Computed values

Crystal & Case & Theory & Remark & Gain of s electrons in the atom's sphere (relative to the same atom without the defect) \\
\hline
amorphous InGaZnO4 of low density (5.24 g/cm³) & In atom (with a share of the trapped electrons; neighbours O at 2.16, 2.19, 2.29 and 2.33 Å; nearest metal Ga at 2.70 Å; 4.15 Å from the defect) at interstitial H (charge -1; as a hydroxyl; nearest metals In at 2.4 Å, In at 2.5 Å, Zn at 2.6 Å, Zn at 2.8 Å and Ga at 3.1 Å) & DFT (r2SCAN) & a learned potential made the glass; metals trap two of the electrons, and in HSE06 such forms are almost never as stable as charge +1; includes a lasting rearrangement of the glass & 0.12 \\